According to GGA-PBEsol, the band of the twist of CH2 bonded to C and S (mixed with the rock of CH3 bonded to C; one mode per cell) at the reacting site after the step EtSH → SEt* + H* (EtSH dissociates at a bond to H) on clean W(110) surface (1.1 nm² surface cell) (remark: not checked against measurements; the product may have lower forms) has an infrared intensity (per cell, field normal to the surface) of 0.3 km/mol.
According to HSE, Ge_{C}–N_{C} in cubic diamond (C) (charge 0, spin 1/2, about Cs symmetry, nucleus: C with 4 C at 1.53 to 1.55 Å, 2.35 Å from the atom with the most spin) has an isotropic ¹³C hyperfine coupling a of 22.5 MHz, an axial ¹³C hyperfine coupling b (A∥ = a + 2b) of 1.95 MHz, a net spin on the atom (in its Voronoi cell) of 0.019 electrons, a net s spin on the atom (in its PAW sphere) of 0.003 electrons and a net p spin on the atom (in its PAW sphere) of 0.008 electrons.
At the harmonic transition-state theory on RPBE//rev-vdW-DF2 level, the reaction MoCp2Cl2* → MoCpCl2* + (Cp)* on Mo(110) precovered with 11.4 H per nm² (supercell area of 1.75 nm²) (remark: an adsorbed state may be short-lived; DFT didn't follow the whole path; may be too fast, as any rise to the separated fragments isn't counted) shows a log10 of the forward rate constant in s⁻¹ (200 °C) of -5.0, a log10 of the forward rate constant in s⁻¹ (300 °C) of -1.9 and a log10 of the forward rate constant in s⁻¹ (400 °C) of 0.2.
At the HSE level, Ca_{Al}–Hf_{Al} in corundum (Al2O3) (charge +2, spin 1, about C1 symmetry, nucleus: O with 3 Al at 1.87 to 1.94 Å, 1 O at 2.13 Å and 1 Ca at 2.14 Å, 5.83 Å from the atom with the most spin) shows a net p spin on the atom (in its PAW sphere) of 0.379 electrons.
According to transition-state theory with Eckart tunneling on r²SCAN-D4//ωB97X-D3(BJ), the gas-phase ligand exchange Pt(acac)2 + Al(CH3)2Cl → Pt(acac)Cl + Al(acac)(CH3)2 (acac: acetylacetonate) (remark: not checked against measurements; overstated, as the saddle lies below the reactants; the pair may be trapped as a complex) has a log10 of the rate constant in cm³ molecule⁻¹ s⁻¹ (100 °C, high-pressure limit) of -14.7, a log10 of the rate constant in cm³ molecule⁻¹ s⁻¹ (200 °C, high-pressure limit) of -14.9, a log10 of the rate constant in cm³ molecule⁻¹ s⁻¹ (300 °C, high-pressure limit) of -14.9 and a log10 of the rate constant in cm³ molecule⁻¹ s⁻¹ (400 °C, high-pressure limit) of -15.0.
According to r²SCAN, C on Si's site in beta-Si3N4 (P63/m) (net spin 0 μB at charge -2 and 1 μB at charge -3) (remark: one charge is never the lowest (negative U); such values missed their lab check) has a relaxation energy (charge -2, from the geometry of charge -3) of 1.57 eV.
According to GGA-PBEsol, adsorbed atomic P on the (111) surface of Cu (Fm-3m) (A step (close-packed, square microfacet) on (557), unreconstructed, 12.4-Å-wide terraces, 1 P/7.6 Å of step, hcp threefold hollow at the step, P–Cu coordination 1 (terrace) + 2 (step edge)) (remark: not checked against measurements; on a coarse k-mesh; may be a saddle) has an energy above its best site at the step of 0.87 eV.
According to PBEsol ΔSCF on r²SCAN+rVV10 geometries, a C atom (in C2H5; bonded to 2 H and C, and to 3 Ni of the surface) of the adsorbed product of the step ZnEt2 → ZnEt* + Et* on clean Ni(111) surface (at a coverage of 1.20/nm²) (remark: not checked against measurements; the product may have lower forms) has a core-level C 1s binding-energy shift (relative to C bonded to 3 H and C in gaseous ZnEt2, after adding the adsorbate-free surface's work function) of -0.93 eV.